Computed values

| compound | symmetry | theory | result |
|---|---|---|---|
| FrNpF6 | P-1 | r2SCAN+U | average Bader charge of Fr 0.97 e; average Bader charge of Np 3.04 e; average Bader charge of F -0.67 e |
| Ba2WO5 | Pnma | DFT-r2SCAN | K0 90 GPa |
| C24H16Cl4I2N4O4Ru2 | #2 | r2SCAN+rVV10 | shortest H–C bond length 1.08 angstrom; shortest C–O bond length 1.15 angstrom; shortest N–C bond length 1.34 angstrom; shortest Ru–C bond length 1.86 angstrom; shortest Ru–Cl bond length 2.39 angstrom; closest I–I contact distance 2.77 angstrom |
| Ru2BrCl5 | #59 | r2SCAN+rVV10 | Ru 4d electron count per atom (filled states) 6.7; band center ε_4d − EF of occupied Ru states -2.58 eV; Br 4p electron count per atom (filled states) 5.1; band center ε_4p − EF of occupied Br states -3.23 eV; Cl 3p electron count per atom (filled states) 5.2; band center ε_3p − EF of occupied Cl states -3.82 eV |
| Nb3Mn2Ga3 | Immm | DFT-r2SCAN | Ga 4p electron count per atom (filled states) 2.3; band center ε_4p − EF of occupied Ga states -3.39 eV |
| BaPt2P2 | #129 | DFT-HSE06 | computed bandgap 0.00 eV |
| Co4TeO8 | #2 | r2SCAN+U | Bader volume averaged over Co sites 8.8 Å3; Bader volume averaged over Te sites 8.6 Å3; Bader volume averaged over O sites 13.3 Å3 |
| Sr3PdGa10O20 | #12 | DFT-r2SCAN | K0 109 GPa |
| Sr2PbSnSe4 | P2/m | r2SCAN+rVV10 | Se 4p electron count per atom (filled states) 5.0; VBM-referenced center of mass of the occupied Se 4p partial DOS -2.17 eV |
| Y5Mg4Ru | #123 | DFT-r2SCAN | 450 nm reflectance 49 %; 550 nm reflectance 50 %; 633 nm reflectance 52 %; 650 nm reflectance 52 % |
| Fe4Co | #166 | DFT-r2SCAN | spectral extent of optical hyperbolicity 0.00 eV; mean interband ε″ (800–2500 nm) 27 |
| In2GaSn3 | #65 | DFT-r2SCAN | DOS(EF) 0.48 per eV per atom |
| IrCuGa3 | #12 | DFT-r2SCAN | shortest Ir–Ga bond length 2.47 angstrom; shortest Cu–Ga bond length 2.50 angstrom |
| Na3Ir(NO2)6 | #166 | r2SCAN with spin–orbit coupling | spin splitting ΔEVB 0.00 meV; linear spin-splitting coefficient for holes 0.00 eV Å; spin-splitting energy ΔE (CB) 0.00 meV; SOC-induced spin-splitting parameter α (conduction band) 0.00 eV Å |
| MgVGe | #129 | DFT-r2SCAN | Im ε_inter at ħω = 3 eV 15; Im ε_inter at ħω = 5 eV 9.2 |
| Ca5Ag | #12 | DFT-r2SCAN | average Bader charge of Ag -2.69 e |